DFT results

P21/c LaVO4(011) on C2/c MgGeO3(110)
functional: r²SCAN+rVV10
work of separation W_sep: 0.94 J/m2
d_min (film–substrate): 2.00 angstrom
interfacial dipole: -0.29 eV

Hf₅Si₃ in contact with Si (110), with H segregation
functional: r²SCAN with HSE06 band edges
remark: this method failed its lab check
n-SBH: 0.45 eV
p-SBH: 0.67 eV

KNbO₃/LaAl₀.₂₅Sc₀.₇₅O₃ heterojunction, pseudomorphic on K₀.₅Na₀.₅TaO₃(001)
functional: a dielectric-dependent hybrid + SOC
remark: this method failed a lab check: barrier for electrons
conduction band lineup (second layer measured from the first layer): 3.352 eV

AlGaSb (Al fraction 0.25)/InAsSb (Sb fraction 0.125) heterojunction, pseudomorphic on GaSb(001)
functional: HSE06 + SOC
conduction band lineup (second layer measured from the first layer): -1.071 eV
valence band lineup (first layer measured from the second layer): 0.327 eV
calculated band gap Eg of the first layer: 0.880 eV
calculated band gap Eg of the second layer: 0.135 eV

Ti5Si3 on 6H-SiC(000-1)
functional: r²SCAN
γ_int: 2.38 J/m2

B3 BeTe (110) covered by orthorhombic ScGe (010)
functional: r²SCAN+rVV10
remark: this method failed a lab check: work of separation
work of separation W_sep: 0.87 J/m2

crystalline Mo₃HfC₄/a-HfO₂ gate stack, interfacial oxygen 2 nm⁻²
functional: r²SCAN
remark: a learned potential made the glass; this method failed its lab check
EWF: 3.967 eV

In₀.₃₇₅Al₀.₆₂₅As₀.₄₃₇₅Sb₀.₅₆₂₅/In₀.₀₆₂₅Al₀.₉₃₇₅As₀.₁₂₅Sb₀.₈₇₅ heterojunction, pseudomorphic on GaSb(001)
functional: HSE06 + SOC
conduction band lineup (second layer measured from the first layer): 0.330 eV
valence band lineup (first layer measured from the second layer): -0.056 eV
calculated band gap Eg of the first layer: 1.206 eV
calculated band gap Eg of the second layer: 1.481 eV

Ru (0001)/Ca-terminated orthorhombic perovskite-structured CaZrO₃ (010) stack
functional: r²SCAN+rVV10
interface distance d_int: 2.31 angstrom

orthorhombic RuSb₂ (110) covered by cubic RbAu (110)
functional: r²SCAN+rVV10
work of separation W_sep: 0.82 J/m2
d_min (film–substrate): 2.70 angstrom
interfacial dipole: -2.09 eV

Ag (111)/β-NaFeO2-structured MgSiN₂ (100) stack
functional: r²SCAN+rVV10 with HSE06 band edges
n-SBH: 3.47 eV

orthorhombic Ca₂Ge (001) covered by cubic V₃Sn (100)
functional: r²SCAN+rVV10
remark: this method failed a lab check: work of separation
work of separation W_sep: 1.87 J/m2

Al (001)/monoclinic tungsten trioxide-structured WO₃ (010) stack
functional: r²SCAN+rVV10
interface distance d_int: 1.04 angstrom

Mo (110)/ilmenite-structured ZnTiO₃ (0001) stack
functional: r²SCAN+rVV10
remark: this method failed a lab check: a work of adhesion's change between two substrates
work of separation W_sep: 1.60 J/m2
work of adhesion Wad (at most 2γ_metal): 1.60 J/m2
angle of contact: 122 °

Ta(110) on TiSi2(001) (C54 structure)
functional: r²SCAN+rVV10
remark: this method failed its lab check
work of separation W_sep: 4.82 J/m2
work of adhesion Wad (at most 2γ_metal): 4.82 J/m2
angle of contact: 47 °

cubic C (110) covered by cubic Fe (110)
functional: r²SCAN+rVV10
d_min (film–substrate): 2.05 angstrom